First-principles data

Task: estimate the r²SCAN result for LiScS2 (space group Cmmm).
Answer: electronic dielectric constant 6.89, lowest optical phonon frequency 90 cm^-1, maximum zone-center phonon frequency with LO-TO splitting 438 cm^-1, greatest of the three principal refractive indices 2.66 and max. principal BEC of Sc 5.04 e

Q: What does DFT-LDA give for AlPS4 (space group I-4)?
A: The inverse absorption coefficient α⁻¹ at 30.4 nm from time-dependent density functional theory is 316.1 nm, the inverse absorption coefficient α⁻¹ at 58.4 nm from time-dependent density functional theory is 18.2 nm, the R(30.4 nm) from TDDFT is 0.25 %, the R(58.4 nm) from TDDFT is 10.4 % and the 1/e absorption depth at 30.4 nm normalised to that at 58.4 nm is 17.4.

Q: What does r2SCAN+rVV10 give for WO3 (space group I4mm)?
A: The heat of formation is -2.17 eV/atom.
In the lab, WO3 (P21/c) shows a formation enthalpy of -201.45 kcal/mol, or -2.1839 eV/atom (298 K, yellow form).

Q: What does r²SCAN give for Li2ScTl (space group Fm-3m)?
A: The heat of formation is -0.25 eV/atom.

Task: estimate the HSE result for CdClF (space group R-3m).
Answer: calculated min. direct gap 4.52 eV

Task: estimate the r²SCAN result for InZrS2 (space group R-3m).
Answer: heat of formation -1.29 eV/atom

Q: What does r²SCAN give for CrB-type ScGa?
A: The heat of formation is -0.68 eV/atom.

Task: estimate the GGA-PBEsol result for LaZn2As2 (space group P-3m1).
Answer: electrical resistivity of a square nanowire 8 nm wide at 300 K 42.6 μΩ-cm